* orthorhombic (Pca2_1) Hf0.5Zr0.5O2(001) ferroelectric capacitor with Ni(110) electrodes at zero bias, thickness = 8 cation planes, ordered alloy configuration, misfit strain applied to the fcc Ni electrodes, abrupt interfaces and a single domain assumed, polarization w.r.t. nonpolar cubic fluorite: RPBE on r2SCAN+rVV10 geometries (remark: the same calculation in r2SCAN+rVV10 missed its lab check; includes any change in the interface's bonding) n-type Schottky barrier for P away from the electrode relative to P toward it -0.90 eV
* α-quartz GeO2, Y dopant on a Ge site next to a P dopant on a Ge site, charge +1, spin 1/2, about C1 symmetry, nucleus: Ge with 4 O at 1.74 Å, 3.68 Å from the atom with the most spin: PBEsol on HSE06 geometries (remark: a lower, rearranged state exists; the isotropic part lacks core polarization) isotropic hyperfine coupling A_iso of the ⁷³Ge nucleus 1.00 MHz, ⁷³Ge anisotropic hf coupling A_aniso (A∥ = A_iso + 2A_aniso) -0.06 MHz
* CH2CHCHCH2 adsorbate on Ni2Al3(10-11), Al-terminated: detailed balance with unit sticking on r2SCAN+rVV10//rev-vdW-DF2 (remark: the same calculation in rev-vdW-DF2 missed its lab check on binding energies) log10 of the desorption rate constant in s⁻¹ at 200 °C -11.0, log10 of the desorption rate constant in s⁻¹ at 300 °C -6.0, log10 of the desorption rate constant in s⁻¹ at 400 °C -2.4
* OsAl (space group Pm-3m), Na migration by the vacancy mechanism, on Os's site, paired with a vacancy of Os: r²SCAN (remark: not checked against measurements; an upper bound; activation energies built on it missed their lab check) barrier to long-range 3D migration 3.02 eV, highest saddle-point energy for solute jumps, relative to the most stable solute–vacancy pair 0.81 eV